Computed values

crystal, space group, system, functional, result
Al2O3, No. 60, p-type transport, r2SCAN with spin–orbit coupling, "S (900 K, doping 1e+18 cm⁻³) 884 μV K⁻¹; S (900 K, doping 1e+19 cm⁻³) 686 μV K⁻¹; S (900 K, doping 1e+20 cm⁻³) 489 μV K⁻¹; S (900 K, doping 1e+21 cm⁻³) 296 μV K⁻¹"
BiKP2S6, No. 4, p-type transport, r2SCAN with spin–orbit coupling, "S (300 K, doping 1e+18 cm⁻³) 590 μV K⁻¹; S (300 K, doping 1e+19 cm⁻³) 392 μV K⁻¹; S (300 K, doping 1e+20 cm⁻³) 205 μV K⁻¹; S (300 K, doping 1e+21 cm⁻³) 70 μV K⁻¹"
monoclinic double perovskite HoSr2SbO6, -, at a temperature of 600 K, r²SCAN, lattice component of thermal conductivity (κl) 2.0 W m⁻¹ K⁻¹; isotopically pure lattice thermal conductivity 2.0 W m⁻¹ K⁻¹; lattice thermal conductivity at a crystallite size of 100 nm 1.7 W m⁻¹ K⁻¹; lattice thermal diffusivity (D_lat) 0.70 mm²/s; CV/V 2.79 MJ/(m³ K); heat-capacity-weighted anharmonic phonon linewidth as a percentage of frequency 5.7
In3SeF7, No. 156, -, r2SCAN+rVV10 and r2SCAN, conduction-band Fröhlich electron–phonon coupling constant 3.14; binding energy of the electron polaron 119 meV; electron polaron mass 1.1 m0; effective longitudinal optical phonon frequency 36 meV